Calculated properties

Compound & Space group & Case & Method & Bi off-centering distance d$_{off}$ [angstrom] \\
\hline
diamond cubic Si & Fd-3m & Bi on Si's site, charge +1 & r2SCAN & 0.01 \\